Simulation summary

orthorhombic Hf3TaNi2(110) in No. 42, slab thickness = 4.4 Å; HSE06 hybrid DFT; electron work function: 3.86 eV
β-RuP4 in P-1; MGGAC; strong optical absorption onset E_onset at 10 μm⁻¹: 2.344 eV; R(589 nm): 38.80 %; refractive index at 589 nm: 4.298; optical extinction coefficient at a wavelength of 589 nm: 0.147; refractive index at 193 nm: 2.444; optical extinction coefficient at a wavelength of 193 nm: 2.867
La6In2N in Fm-3m; DFT (PBEsol); formation energy from the elements: -0.60 eV/atom
orthorhombic MgCdZnSe3 in No. 44; r2SCAN meta-GGA; calculated widest gap in the density of states around EF: 1.853 eV; calculated ε(lowest unoccupied) − ε(highest occupied): 1.853 eV
NaBaSrO6I in F-43m; DFT-LDA; CBM effective mass: 0.48 mₑ
orthorhombic CaYCu2Ga4(110) in No. 38, slab thickness = 8.9 Å; DFT-LDA (remark: doubtful: it includes the strain energy of another functional's geometry); surface energy γ: 1.46 J m⁻²
monoclinic ScBiS2 in No. 15; r2SCAN-L; formation energy from the elements: -1.40 eV/atom
triclinic In7HgP4As4 in No. 1, near configuration; r2SCAN-L (remark: doubtful: it includes the strain energy of another functional's geometry); pair interaction energy (negative = attractive): -0.016 eV
hexagonal HfAuAl(10-10) in No. 189, slab thickness = 5.8 Å; DFT (PBEsol); electron work function: 3.99 eV
triclinic KSb2Se4 in No. 2, neutral Sb vacancy (3-fold site), supercell size: 28 atoms, reference: pure elements; SevenNet-l3i5 (machine-learned potential) (remark: doubtful: it relaxed to a cell whose proportions differ from the given one's by over 8%); formation energy: 1.40 eV
AgIn8 in I4/mmm, (110) surface, 13.9 Å film; r2SCAN meta-GGA; electron work function: 4.18 eV
tetragonal Y4ScAu5 in No. 123; SevenNet-l3i5 (machine-learned potential); c44: 25.57 GPa; Hill-averaged Poisson ratio: 0.388; longitudinal sound velocity vl (polycrystalline): 3.402 km/s; polycrystalline shear wave velocity: 1.458 km/s; θD from elastic constants: 172.9 K